First-principles data

## Al2O3, Al knock-on, corundum lattice, primary knock-on atom with 6 bonds to O, 190-atom simulation cell at 0 K, initial velocity along [1 -0.12 -0.88 -0.05], 38° off the direction of a bond partner, impact parameter 0.8 Å for the Al atom 2.7 Å ahead, one run at a recoil energy of 81 eV
PBEsol on r2SCAN geometries results
remark: not checked against measurements
stored energy of the relaxed damage: 10.88 eV

## Si3N4, N knock-on, β-Si3N4, 182-atom supercell, T = 0 K, single 20.6 eV recoil event, site not on a 3-fold axis, coordinated by 3 Si, initial velocity ≈3° from directly away from one bonded atom, 54° from the vector to a bonded atom and 93° from [0001], N lying 4.2 Å along and 0.2 Å off the recoil line
PBEsol on r2SCAN geometries results
remark: not checked against measurements
stored energy of the relaxed damage: 9.52 eV

## SiC [P63mc], recoiling Si atom, 4H polytype, on one of the polytype's inequivalent sites, bonded to 4 C, 192-atom cell at 0 K, kicked along [-0.2 -0.8 1 0.35], 54° from pointing at a bonded neighbour, on a line that passes 0.7 Å from the Si atom 4.3 Å ahead, one trajectory after a recoil of 67.5 eV
RPBE on r2SCAN geometries results
remark: not checked against measurements
stored energy of the relaxed damage: 16.25 eV

## cubic MgO [Fm-3m], Mg knock-on, one simulation of a primary knock-on atom with 6 bonds to oxygen, 0 K cell of 184 atoms, launched with 56.3 eV roughly 3° off [211] and 37° from head-on toward a bonded neighbor, launch line passing 1.1 Å from the oxygen atom 3.5 Å ahead
PBEsol on r2SCAN geometries results
remark: not checked against measurements
stored energy of the relaxed damage: 9.31 eV

## cubic SiGe [F-43m], Ge knock-on, 144-atom simulation box at 0 K, one trajectory at recoil energy 22.6 eV, 4 bonded Si neighbours, knock-on along [-0.2 -1 -0.57] at 29° to the direction towards one of them, Si atom 2.1 Å forward along the recoil axis and 1.2 Å off it
HSE06 on r2SCAN geometries results
remark: not checked against measurements
stored energy of the relaxed damage: 7.22 eV

## hexagonal AlN [P63mc], N knock-on, B4 (wurtzite) structure, knock-on atom with 4 bonds to Al, 192-atom box at 0 K, impulse about 3° from directly away from one first neighbour and 68° from directly towards a first neighbour, at 106° to the c axis, N atom at forward distance 4.1 Å and lateral offset 1.4 Å, one simulation with 22.6 eV initial kinetic energy
HSE06 on r2SCAN geometries results
remark: not checked against measurements
stored energy of the relaxed damage: 9.48 eV

## HfO2, recoiling O atom, monoclinic baddeleyite structure, axes a < b < c, β = 99°, bonded to 4 Hf, 192-atom cell at 0 K, kicked along [0.17 -1 0.28], 30° from pointing at a bonded neighbour, on a line that passes 1.1 Å from the Hf atom 1.9 Å ahead, one trajectory after a recoil of 35.7 eV
RPBE on r2SCAN geometries results
remark: not checked against measurements
stored energy of the relaxed damage: 5.46 eV